According to transition-state theory on HSE06-D3(BJ)//r²SCAN+rVV10, the reaction SiH2Cl2(g) → SiHCl2* + H* (dissociative adsorption) at the two atoms of one dimer (bare Ge and bare Ge) on Si(001)-(2×1):H surface, apart from the reacting sites (lateral cell area of 2.36 nm²) (remark: r2SCAN+rVV10 missed its lab check on barriers) has a common logarithm of the barrier-crossing frequency per free site, in s⁻¹, from the gas at 1 Torr and 400 °C of 1.3, a common logarithm of the barrier-crossing frequency per free site, in s⁻¹, from the gas at 1 Torr and 600 °C of 1.3, a common logarithm of the barrier-crossing frequency per free site, in s⁻¹, from the gas at 1 Torr and 800 °C of 1.4, a common logarithm of the barrier-crossing frequency per free site, in s⁻¹, from the gas at 1 Torr and 1000 °C of 1.5, a log10(k/s⁻¹) from the adsorbed state at 400 °C of 8.5 and a log10(k/s⁻¹) from the adsorbed state at 600 °C of 9.3.
According to rev-vdW-DF2//r²SCAN+rVV10, tetrakis(tert-butoxo)hafnium adsorbed on a full inhibitor layer of bis(dimethylamino)dimethylsilane (bound by SiMe2(NMe2)2 + H* → SiC4H12N* + C2H7N; 1.7 per nm²), less one molecule per cell, on amorphous HfO2 film surface with an areal OH density of 6.7/nm² (slab cell with a surface area of 1.19 nm²) (remark: not checked against measurements; crowded by its periodic images; one patch of a glass that a learned potential made) has a non-dissociative adsorption energy (negative if bound) of -1.16 eV.
According to GGA-PBEsol, layered hexagonal GaN (layers constrained to be planar) co-doped with 2.08% Mg on the cation sublattice and 2.08% O on the anion sublattice (fully relaxed, single Ga47MgN47O SQS) (remark: not checked against measurements) has a lattice parameter a of 3.311 angstrom and a lattice parameter c of 4.716 angstrom.
At the transition-state theory with Eckart tunneling on CCSD(T)//ωB97X-D3(BJ) (ωB97X-V for some structures) level, gas-phase silyl group transfer between MoCl4 and SiH2Cl2 producing Mo(SiHCl2)Cl3 and HCl (remark: not checked against measurements; its basis overbinds saddles with such heavy atoms, so the barrier is probably too low) shows a log10 k_HPL at 100 °C (k in cm³/molecule/s) of -34.0, a log10 k_HPL at 200 °C (k in cm³/molecule/s) of -29.8, a log10 k_HPL at 300 °C (k in cm³/molecule/s) of -27.0 and a log10 k_HPL at 400 °C (k in cm³/molecule/s) of -25.0.
At the RPBE on rescaled r²SCAN geometries level, the He–vacancy complex in Cu (Fm-3m, No. 225) (He atmosphere, P = 1 bar, vacancy fraction at its equilibrium value, no compounds assumed to form) (remark: not checked against measurements) shows a common logarithm of the equilibrium He-to-host atom ratio in solid solution at 100 °C of -40.5, a common logarithm of the equilibrium He-to-host atom ratio in solid solution at 400 °C of -25.1 and a common logarithm of the equilibrium He-to-host atom ratio in solid solution at 800 °C of -17.9.
At the r²SCAN level, yttrium-doped wurtzite Al0.75Sc0.25N (16.7% of cation sites) ((0001) epitaxial film, +3% biaxial strain, alloy modeled by one Al28Sc12Y8N48 SQS) (remark: not checked against measurements) shows a lattice parameter a of 3.455 angstrom and a lattice parameter c of 4.873 angstrom.
At the transition-state theory on r²SCAN+rVV10 level, the reaction Ru(tmm)(CO)3 → Ru(tmm)(CO)2* + CO (Ru(tmm)(CO)3 = tricarbonyl(trimethylenemethane)ruthenium) at a full inhibitor layer of bis(dimethylamino)dimethylsilane (bound by SiMe2(NMe2)2 + H* → SiC4H12N* + C2H7N; 1.4 per nm²) on Cu2O(100) with 5.6×10¹⁴ cm⁻² bridging OH (copper native oxide model) (in-plane cell area 1.43 nm², pressure of the gas 10 Pa) (remark: not checked against measurements; with estimated vibrations) shows a base-10 logarithm of the product desorption rate constant in s⁻¹ at 250 °C of 13.0 and a log10 of the probability of reaction per gas-surface collision at 250 °C of -14.9.
At the LAK level, B2 ScRu (Pm-3m, No. 221) (at the r2SCAN equilibrium geometry) shows an average Fermi velocity of 7.81 ×10⁵ m/s.
At the B2GP-PLYP-D3(BJ)//ωB97X-D3(BJ) level, the gas-phase ion-pair formation e⁻ + Ge(allyl)2 → Ge(allyl)⁺ + allyl⁻ + e⁻ (remark: not checked against measurements) shows a thermochemical reaction threshold ΔE(0 K) of 8.20 eV.
At the LAK level, La2Ni3 (Cmce, No. 64) (at the r2SCAN equilibrium geometry, lattice constants ordered a < c < b) shows a ballistic-limit conductance per cross-sectional area, current crossing the (001) plane of 0.474 ×10¹⁵ S/m², a ballistic-limit conductance per cross-sectional area, current crossing the (100) plane of 0.466 ×10¹⁵ S/m², a ballistic-limit conductance per cross-sectional area, current crossing the (010) plane of 0.422 ×10¹⁵ S/m², a ballistic-limit conductance per cross-sectional area, current crossing the (110) plane of 0.465 ×10¹⁵ S/m², a ballistic-limit conductance per cross-sectional area, current crossing the (101) plane of 0.461 ×10¹⁵ S/m² and a ballistic-limit conductance per cross-sectional area, current crossing the (011) plane of 0.452 ×10¹⁵ S/m².
According to optB88-vdW//rev-vdW-DF2, the reaction 2 Ru(tmm)(CO)3(g) + 7 SiH2Cl2(g) → Ru2Si3(s) + 4 SiCl2(g) + 4 C2H2(g) + 6 CO(g) + 6 H2(g) + 6 HCl(g) (tmm: trimethylenemethane) (remark: this method missed its lab check, putting depositions too far uphill) has a ΔE_elec of reaction of 21.03 eV, a ΔG at 200 °C with each gas at 1 bar of 8.20 eV, a ΔG at 300 °C with each gas at 1 bar of 5.84 eV and a ΔG at 400 °C with each gas at 1 bar of 3.48 eV.
According to r²SCAN+rVV10, a Cl atom (in Cl4Ta; bonded to Ta; one of 2 alike) of reacted TaCl5 (split into Cl4Ta (on Al and Ru) and Cl (on Al and Ru)) on bare RuAl(110) (coverage 1.00 per nm²) (remark: other products may be lower) has a d_Cl-Ta of 2.31 angstrom and a vertical distance above the highest heavy atom of the adsorbate-free surface of 3.4 angstrom.
At the r²SCAN+rVV10//rev-vdW-DF2 level, the reaction Ru(CH2CHCHCH2)(PhEt)(g) + H2(g) → Ru(s) + PhEt(g) + 2 C2H4(g) (PhEt: ethylbenzene) (remark: this method missed its lab check, putting depositions too far uphill) shows a ΔE_elec of reaction of -0.80 eV, a ΔG at 200 °C with each gas at 1 bar of -1.75 eV, a ΔG at 300 °C with each gas at 1 bar of -1.97 eV and a ΔG at 400 °C with each gas at 1 bar of -2.18 eV.
At the r²SCAN+rVV10//rev-vdW-DF2 level, Al(CH3)3Br(a) → Al(CH3)2Br(a) + CH3(a), Al3Sc(111), Al/Sc termination (remark: this method puts whole depositions too far uphill; an adsorbate has partly split) shows a reaction energy with each species adsorbed separately of -0.58 eV.
At the transition-state theory on rev-vdW-DF2//r²SCAN+rVV10 (no better than guessing on published processes) level, the initial uptake of bis(2,4-dimethylpentadienyl)ruthenium with no inhibitor on H/Si(100)-(2×1) (1 H per dimer atom) vs a-SiO2 (OH density 4.1 nm⁻²) (precursor partial pressure 10 Pa) (remark: this method missed its lab check on sticking probabilities; first steps on ideal surfaces, not a film's selectivity; one patch of a glass that a learned potential made; the slab has a lower form; this approach missed its lab check on selectivity; uptake on H-terminated Si may be too low; uptake on SiO2 is rough) shows a log₁₀[r_uptake(H-terminated Si)/r_uptake(SiO2)] at 150 °C of -7.8, a log₁₀[r_uptake(H-terminated Si)/r_uptake(SiO2)] at 250 °C of -7.1 and a log₁₀[r_uptake(H-terminated Si)/r_uptake(SiO2)] at 350 °C of -6.3.
At the HSE06-D3//r²SCAN+rVV10 level, Hf(OMe)4 adsorbed on amorphous SiO2 with 2.1 OSiMe3 and 2.1 OH per nm² (coverage 0.69 per nm², reacted: HfC4H13O4 (with H from the surface, on O)) (remark: not checked against measurements; one small patch, and a learned potential made the glass; counts from the monomer, though the vapour can be largely dimers; the surface is metastable, as it has a lower form; other products may be lower) shows an E_ads for reactive adsorption from the gas phase (negative if exothermic) of -1.50 eV.